Calculated properties

We ran GFN1-xTB (tight binding) on PbSi3C2Ge2 (space group P-4m2) (on the lattice of SnSi3C2Ge2) and found that its density of states within about 0.2 eV of the Fermi level is 0.210 states/eV per atom.

We ran GGA-PBEsol on ZrIr2Au (space group P4/mmm) (ε = +2% along [001], all other strain components zero) and found that its density of states within about 0.2 eV of the Fermi level is 0.779 states/eV per atom, its mean Fermi velocity is 3.304 10⁵ m/s, its energy relative to the unstrained cell is 6.739 meV/atom and its uniaxial stress, positive in tension is 6.993 GPa.

We ran HSE06+D3(BJ) on CdI2-type titanium ditelluride (ε = +1% along [11-20], all other strain components zero) and found that its density of states within about 0.2 eV of the Fermi level is 0.307 states/eV per atom, its mean Fermi velocity is 5.432 10⁵ m/s, its energy relative to the unstrained cell is 0.679 meV/atom and its uniaxial stress, positive in tension is 0.933 GPa.

When CuAg2Sn4 (space group C2/m) is calculated with GGA-PBEsol, the density of states within about 0.2 eV of the Fermi level is 0.349 states/eV per atom.

We ran PBEsol+SOC on CoAu7Si2 (space group I4/mmm) (cell parameters taken from CoPt7Si2) (remark: doubtful) and found that its density of states within about 0.2 eV of the Fermi level is 0.770 states/eV per atom.

We ran OFR2 on Zr2WTi2C5 (space group R3m) (-1% uniaxial strain along [0001]) and found that its density of states within about 0.2 eV of the Fermi level is 0.257 states/eV per atom.

When Ba2Ni4Zn3Ga (space group P-4m2) is calculated with LDA, the density of states within about 0.2 eV of the Fermi level is 0.609 states/eV per atom.

We ran r2SCAN+D3(BJ) on Li2IrBr2Cl4 (space group P-1) and found that its density of states within about 0.2 eV of the Fermi level is 0.764 states/eV per atom.

When Sc2Zr2Se3S3 (space group Pm) is calculated with HSE06 (remark: doubtful), the density of states within about 0.2 eV of the Fermi level is 0.225 states/eV per atom.

We ran TM on TaAgGa2 (space group P4/mmm) and found that its density of states within about 0.2 eV of the Fermi level is 0.283 states/eV per atom and its mean Fermi velocity is 6.435 10⁵ m/s.

When Sc2InTe (space group P6_3/mmc) (cell parameters taken from Sc2InSe) is calculated with LDA, the density of states within about 0.2 eV of the Fermi level is 0.598 states/eV per atom.

We ran WC on Ca2Pd3As (space group R-3m) and found that its density of states within about 0.2 eV of the Fermi level is 0.436 states/eV per atom.

When PdCuAuIn (space group Pmmm) (under 4.5 GPa) is calculated with SCAN+rVV10, the density of states within about 0.2 eV of the Fermi level is 0.348 states/eV per atom and the mean Fermi velocity is 7.956 10⁵ m/s.

We ran GGA-PBEsol on MgCu2-type ScAl2 and found that its density of states within about 0.2 eV of the Fermi level is 0.632 states/eV per atom.

When Fe2CoNiB4 (space group Amm2) (biaxially strained by +1% in the (010) plane) is calculated with r²SCAN, the density of states within about 0.2 eV of the Fermi level is 0.363 states/eV per atom, the spin polarisation near the Fermi level is 33.67 % and the largest spin moment on one atom is 1.277 μB.

When As2Ga2S3Te3 (space group R3m) (biaxially strained by +0.5% in the (0001) plane) is calculated with TM (remark: doubtful: the average over energy may be far from the value at the Fermi level itself, and can even change the other way), the density of states within about 0.2 eV of the Fermi level is 0.131 states/eV per atom.